{"compound": "substitutional Sn on an Ga site near the amorphous Al2O3/amorphous InGa3Zn2O8 interface", "system": "distance from interface 1 into the amorphous InGa3Zn2O8: 6.3 Å", "method": "TASK", "remark": "one site in one model; shallow levels aren't counted", "equilibrium charge state over the entire bandgap of amorphous InGa3Zn2O8 [e]": 1}
{"compound": "O vacancy with 2 added F atoms near the amorphous HfO2/amorphous InGa3Zn2O8 interface", "system": "distance from interface 1 into the amorphous InGa3Zn2O8: 2.5 Å", "method": "hybrid DFT (HSE06)", "remark": "one site in one model; shallow levels aren't counted", "equilibrium charge state over the entire bandgap of amorphous InGa3Zn2O8 [e]": 0.00}